Q: What does r2SCAN give for neutral Sn on the Ti site (SnTi) in Pd1 Sn1 Ti6 (Pm-3, no. 200) (calculated in a cell of 32 atoms)?
A: The electronic density of states near the Fermi level (within about 0.4 eV) is 1.077 states/eV per atom.

Task: estimate the HSE06 result for B substituting for C (BC) (next to 6 Hf) in C2 Hf2 N1 Zr1 (P3m1, no. 156) (B doping level: 25%).
Answer: electronic density of states near the Fermi level (within about 0.4 eV) 0.193 states/eV per atom

Q: What does r2SCAN give for Ga2 Hg1 S2 Se2 (C2, no. 5)?
A: The lattice parameter along the a axis is 7.961 Å, the b lattice parameter is 10.53 Å and the c-axis lattice parameter is 5.654 Å.

Task: estimate the HISS result for the (100) surface of Pd3Au2AgSn6 (C2/m) (13.2 Å film).
Answer: WF 4.5 eV

Task: estimate the r2SCAN result for the (010) surface of Bi2 Mg1 O4 (C2/m, no. 12) (5.0 Å thick).
Answer: electron affinity 3.3 eV

Task: estimate the r2SCAN result for the (010) surface of Mo1 O8 Ti1 V2 (Immm, no. 71) (9.8 Å thick).
Answer: electronic density of states near the Fermi level (within about 0.2 eV) 0.190 states/eV per atom, electron spin polarization in an energy window around E$_F$ 99.54 % and maximum local spin moment 1.591 μB

Task: estimate the EAM (force field) result for Al1 Cu3 (P3m1, no. 156).
Answer: mean atomic volume 12 A^3/atom

Task: estimate the HISS result for a 2D sheet of C1 I2 Y2.
Answer: calculated largest eigenvalue gap in the neighborhood of the Fermi level 1.546 eV and calculated energy gap between occupied and unoccupied states 1.546 eV

Task: estimate the PBEsol result for the (100) surface of Ba1 Pd2 Sr2 (Cmc2$_1$, no. 36) (4.5 Å thick).
Answer: electronic density of states near the Fermi level (within about 0.2 eV) 0.711 states/eV per atom

Task: estimate the PBEsol result for neutral Ga on the P site (GaP) (site 3 of 6) in As1 Ga2 In2 P3 (Pm, no. 6) (32-atom simulation cell, with respect to the elemental phases) (remark: doubtful).
Answer: defect formation energy 1.9 eV

Q: What does LDA give for the neutral Sb vacancy (VSb) (site 4 of 5) in Al1 As1 Ga5 Sb5 (P3m1, no. 156) (36-atom simulation cell, with respect to the elemental phases) (remark: doubtful: it includes the strain energy of another functional's geometry)?
A: The defect formation energy is 3.5 eV.

Task: estimate the rMS-RPBEl result for rhombohedral NaN$_3$.
Answer: calculated VBM–CBM gap 4.7 eV

Task: estimate the MACE-MPA-0 (machine-learned potential) result for a neutral Te-on-Sb antisite (site 3 of 3) in Sb3AsTe3 (C2/m) (42-atom cell, from the pure elements) (remark: doubtful: it includes the strain energy of another functional's geometry).
Answer: defect formation energy 0.7 eV

Q: What does vdW-DF-cx give for I substituting for Te (ITe) (site 3 of 6) in a sheet of Sb3 Sn1 Te6 (substituted fraction x = 1/12) (remark: doubtful)?
A: The electronic density of states near the Fermi level (within about 0.4 eV) is 0.349 states/eV per atom.

Q: What does PBEsol give for Mg substituting for vanadium ($\mathrm{Mg_{V}}$) in V$_2$GaC MAX phase (substituted fraction x = 1/16)?
A: The energy of substitution is 2.0 eV.

Q: What does r2SCAN give for SrPbGeSe4 (Ama2)?
A: The electron effective mass m* is 0.57 m0.